DFT results

Cu(111) (clean surface), tetrakis(dimethylamido)hafnium adsorbed on a full inhibitor layer of benzotriazole (bound by benzotriazole → C6H4N3* + ½ H2; 4.7 per nm²), less one molecule per cell,, 1.48 nm² cell by r²SCAN+rVV10 (remark: not checked against measurements) -> molecular adsorption energy (negative if bound) -0.66 eV
amorphous indium gallium zinc oxide with an atomic ratio of In:Ga:Zn = 1:1:4, Zn atom (bonded to 5 O; 3.97 Å from the defect) at interstitial H (charge +1; as a hydroxyl; nearest metals Ga at 2.5 Å, Zn at 2.5 Å, Zn at 2.6 Å, Zn at 2.7 Å and In at 2.8 Å) by HSE06 on r²SCAN geometries (remark: such values missed their lab check; a learned potential made the glass) -> quadrupole coupling C_Q of ⁶⁷Zn -7.7 MHz
addition of H⁺ and HCO$_3$⁻ to [Ti(OH)$_4$(H$_2$O)$_2$](aq) with loss of H$_2$O to produce [Ti(HCO$_3$)(OH)$_3$(H$_2$O)$_2$](aq), ligand, in any protonation state: carbonate by PBE0-D3(BJ)/SMD//B3LYP-D4 with no outer waters and a literature proton hydration energy (remark: not checked against measurements, and ωB97M-V/SMD's mean absolute error on binding constants is 8.1 log units) -> log10 of the equilibrium constant at 25 °C 10.4
Hf(MeCp)2Me(OMe) adsorbed on amorphous HfO2 with 6.7 OH per nm², coverage 0.42 per nm², intact by rev-vdW-DF2//r²SCAN+rVV10 (remark: not checked against measurements; one small patch, and a learned potential made the glass) -> adsorption energy (negative if bound) -1.23 eV
amorphous Si3N4 with 4.3 NH2 and 4.3 NH per nm², reaction RuO4 → RuO4* (in which the surface's Si-N bond parts) at a full inhibitor layer of butylamine (bound by BuNH2 → C4H11N*; 1.7 per nm²), less one molecule per cell,, 1.16 nm² cell, gas at 10 Pa by transition-state theory on HSE06-D3(BJ)//r²SCAN+rVV10 (remark: not checked against measurements; a lower path may exist; from a constrained structure, not a true saddle; its edge-sharing tetrahedra may be unusually reactive; one patch of a glass that a learned potential made; the adsorbed precursor is ionized, so this holds only at about one per cell; the slab has a lower form; with estimated vibrations) -> log10 of the rate constant of the reaction from the adsorbed state in s⁻¹ (250 °C) -4.8
gaseous InMe2(NiPr2), name: (diisopropylamido)dimethylindium by binary-encounter-Bethe (BEB) theory on Hartree-Fock orbitals with an ωB97M-V threshold (remark: not checked against measurements) -> total electron-impact ionization cross section at 8 eV 0.170 Å², total electron-impact ionization cross section at 10 eV 0.640 Å², total electron-impact ionization cross section at 12 eV 1.48 Å², total electron-impact ionization cross section at 15 eV 3.68 Å², total electron-impact ionization cross section at 20 eV 9.90 Å², total electron-impact ionization cross section at 30 eV 18.9 Å²
H at an interstitial site in low-density amorphous InGaZnO$_4$, ρ = 5.24 g cm⁻³, 168-atom sample no. 5 by r²SCAN (remark: a learned potential made the glass; the activation energy is too high, to judge by measurements) -> long-range migration barrier from the deepest site (charge +1) 1.24 eV
cubic IrAl (Pm$\bar{3}$m, no. 221), interstitial nitrogen (N$_{i}$) diffusion by r²SCAN + harmonic transition-state theory (remark: not checked against measurements; the real crystal is probably full of vacancies, unlike this ideal one; most of the impurity would be trapped at vacancies, so a measured diffusivity would be lower) -> log10 of the diffusivity in m²/s (100 °C) -14.3, log10 of the diffusivity in m²/s (400 °C) -10.9, log10 of the diffusivity in m²/s (800 °C) -9.4, activation energy of diffusion (Arrhenius slope at 400 °C) 0.56 eV, log10 of the diffusion prefactor D0 in m²/s (400 °C) -6.7
a free-standing (001) film of 6 cation layers cut from brookite (Pbca) TiO2, indexed on a 9.2 × 5.4 × 5.1 Å cell, with 5 H2O taken up on each face per 50 Å² cell by r²SCAN+rVV10 (remark: not checked against measurements) -> surface stress along the cell's 5.44 Å edge (positive if tensile) 0.00 N/m, surface stress perpendicular to the cell's 5.44 Å edge (positive if tensile) 0.13 N/m, magnitude of the shear surface stress along the cell's 5.44 Å edge 0.27 N/m
gas-phase dissociative electron attachment e⁻ + Si(tBu)F3 → Si(tBu)F2 + F⁻ by ωB97M-V//ωB97X-D3(BJ) (remark: not checked against measurements) -> thermochemical threshold energy at 0 K 3.69 eV
cubic InP (F$\bar{4}$3m, no. 216), interstitial H at the P core of the 90° Shockley partial, Burgers vector 1/6⟨112⟩, line along ⟨110⟩, glide plane (111), core structure: glide set, with the double-period reconstruction, one defect per 16.7 Å of line by r²SCAN -> distance from H to its nearest atom (at the core, charge -1) 1.42 Å, Löwdin charge of H (at the core, charge -1) 0.01 e, distance of its best site from the core's centre (charge -1) 1.5 Å, excess Voronoi volume of its best site in the clean core (charge -1) 0.5 %
an isolated pair of neutral K and Ir atoms, lowest electronic state found, the interaction energy over the bare nuclei's repulsion by scalar-relativistic r²SCAN (remark: not checked against measurements) -> screening function (0.3 Å apart) 0.120, screening function (0.35 Å apart) 0.0935, screening function (0.4 Å apart) 0.0737, screening function (0.45 Å apart) 0.0584, screening function (0.5 Å apart) 0.0468, screening function (0.6 Å apart) 0.0312